* BaSrSiO$_4$ [P2$_1$2$_1$2$_1$]: r2SCAN meta-GGA effective mass of holes in the b direction 2.5 m_0, hole eff. mass (c direction) 7.3 m_0, hole eff. mass (a direction) 8.6 m_0
* MgZr$_2$Ni$_9$ [P4/mmm]: r2SCAN meta-GGA magnetization M 0.1 μB per atom
* Ca3Zn9Si2 [Immm]: r2SCAN meta-GGA reflectivity (450 nm) 60 %, reflectivity (550 nm) 62 %, reflectivity (633 nm) 65 %, reflectivity (650 nm) 65 %
* SnSb$_2$F$_8$ [C2/m]: r²SCAN+rVV10 formation energy -2.4 eV per atom
* Cs$_2$CuH$_3$ [P6$_3$/mmc]: r²SCAN+rVV10 V$_{zz}$(Cu) 18.4 ×10²¹ V/m², quadrupole asymmetry parameter for copper 0.00, abs(C$_Q$) for Cu 98.0 MHz, maximum copper nuclear quadrupole resonance (NQR) frequency 49.0 MHz, V$_{zz}$(H) 0.87 ×10²¹ V/m², quadrupole asymmetry parameter for hydrogen 0.14
* Ca$_3$Si$_2$As$_4$ [P2$_1$/c]: r2SCAN meta-GGA pressure derivative of the band gap -45.6 meV/GPa, calculated band gap volume deformation potential 2.48 eV, calculated derivative of the smallest direct gap with respect to ln V 2.44 eV, bulk modulus 54.3 GPa
* K$_3$Ge(OH)S$_3$·H$_2$O [P-1]: r2SCAN meta-GGA density-of-states mass of conduction electrons 0.46 m_0, effective density of states in the conduction band at room temperature 7.9e+18 per cm³, ΔE to next CB 0.73 eV, hole effective mass 7.8 m_0, m$_h$* (DOS) 9.0 m_0, effective density of states in the valence band at room temperature 6.7e+20 per cm³
* AgSeO4 [No. 15]: r2SCAN meta-GGA average electron effective mass 6.50 m_0
* BaCuP$_2$O$_7$ [P-1]: r2SCAN meta-GGA avg. Bader charge (Ba) 1.71 e, avg. Bader charge (Cu) 1.30 e, avg. Bader charge (P) 3.86 e, avg. Bader charge (O) -1.53 e
* Li$_2$Ba$_2$ThS$_5$ [C2/m]: r²SCAN+rVV10 rigidity modulus 25.5 GPa, Young's modulus 64.2 GPa, Poisson ratio (ν) 0.26, mass per unit volume 4.57 g/cm³, bulk modulus 43.1 GPa, universal anisotropic index 0.50
* ordered W$_{0.5}$Mo$_{0.5}$TeSe [P3m1]: r²SCAN+rVV10 convex hull distance ΔE$_{hull}$ 53 meV per atom, E$_{coh}$ 4.54 eV per atom, mass per unit volume 8.33 g/cm³, formation enthalpy with spin-orbit coupling -0.391 eV per atom
* CsRbAl2Br8 [R-3]: r²SCAN+rVV10 density-of-states mass of conduction electrons 0.38 m_0, effective density of states in the conduction band at room temperature 5.9e+18 per cm³, ΔE to next CB 1.02 eV, hole effective mass 7.9 m_0, m$_h$* (DOS) 12 m_0, effective density of states in the valence band at room temperature 1e+21 per cm³